Calculations on t-phase HfO2 (P42/nmc) doped with 12.5% La (cation-site basis) and 6.25% F (anion-site basis) (stress-free, one quasi-random Hf28La4O60F4 cell) with PBEsol (remark: not checked against measurements; the tetragonal cell is distorted, and is tetragonal only on average) yield a shortest lattice parameter of the pseudocubic cell of 5.162 angstrom, a length of the middle pseudocubic axis of 5.172 angstrom and a largest of the three pseudocubic cell lengths of 5.185 angstrom.
With r2SCAN, we obtain for tetragonal (P42/nmc) Hf0.5Zr0.5O2 with La on 6.25% of the cation sites and Ta on 6.25% of the cation sites (clamped to the polar phase's (001) plane at -2% biaxial strain, in its own lowest orientation, one quasi-random Hf14Zr14La2Ta2O64 cell) (remark: not checked against measurements; the tetragonal cell is distorted, and is tetragonal only on average) a shortest lattice parameter of the pseudocubic cell of 4.987 angstrom, a length of the middle pseudocubic axis of 5.185 angstrom and a largest of the three pseudocubic cell lengths of 5.359 angstrom.
Calculations on Sr:HfO2 in the antipolar Pbca phase, 3.12 cation% Sr, with compensating V_O on 1.56% of O sites (clamped to the polar phase's (111) plane at -1% biaxial strain, in its own lowest orientation, one quasi-random Hf31SrO63 cell) with PBEsol (remark: not checked against measurements) yield a shortest lattice parameter of the pseudocubic cell of 4.989 angstrom, a length of the middle pseudocubic axis of 5.055 angstrom and a largest of the three pseudocubic cell lengths of 5.215 angstrom.
With r2SCAN, we obtain for P21/c HfO2 with 12.5% of the cations replaced by Gd, charge-balanced by O vacancies at 3.12% site concentration (clamped to the polar phase's (001) plane at +2% biaxial strain, in its own lowest orientation, one quasi-random Hf28Gd4O62 cell) (remark: not checked against measurements) a shortest lattice parameter of the pseudocubic cell of 5.174 angstrom, a length of the middle pseudocubic axis of 5.179 angstrom and a largest of the three pseudocubic cell lengths of 5.379 angstrom.
With PBEsol, we obtain for monoclinic (P21/c) Hf0.5Zr0.5O2 where V occupies 6.25% of the cation sites and N occupies 3.12% of the anion sites (stress-free, one quasi-random Hf15Zr15V2O62N2 cell) (remark: not checked against measurements) a shortest lattice parameter of the pseudocubic cell of 5.109 angstrom, a length of the middle pseudocubic axis of 5.165 angstrom and a largest of the three pseudocubic cell lengths of 5.282 angstrom.
With r2SCAN+rVV10, we obtain for tetragonal (P42/nmc) HfO2:Sc with Sc at a cation-site fraction of 12.5% and compensating V_O at an O-site fraction of 3.12% (clamped to the polar phase's (111) plane at +2% biaxial strain, in its own lowest orientation, one quasi-random Hf28Sc4O62 cell) (remark: not checked against measurements; the tetragonal cell is distorted, and is tetragonal only on average) a shortest lattice parameter of the pseudocubic cell of 5.061 angstrom, a length of the middle pseudocubic axis of 5.097 angstrom and a largest of the three pseudocubic cell lengths of 5.173 angstrom.
With r2SCAN+rVV10, we obtain for monoclinic (P21/c) Hf0.5Zr0.5O2 with Y on 6.25% of the cation sites, Ce on 3.12% of the cation sites and compensating vacancies on 1.56% of the O sites (stress-free, one quasi-random Zr15Hf14Y2CeO63 cell) a shortest lattice parameter of the pseudocubic cell of 5.160 angstrom, a length of the middle pseudocubic axis of 5.220 angstrom and a largest of the three pseudocubic cell lengths of 5.317 angstrom.
With PBEsol, we obtain for tetragonal (P42/nmc) HfO2 with In on 6.25% of the cation sites and compensating vacancies on 1.56% of the O sites (clamped to the polar phase's (001) plane at -2% biaxial strain, in its own lowest orientation, one quasi-random Hf30In2O63 cell) (remark: not checked against measurements; the tetragonal cell is distorted, and is tetragonal only on average) a shortest lattice parameter of the pseudocubic cell of 4.927 angstrom, a length of the middle pseudocubic axis of 5.126 angstrom and a largest of the three pseudocubic cell lengths of 5.134 angstrom.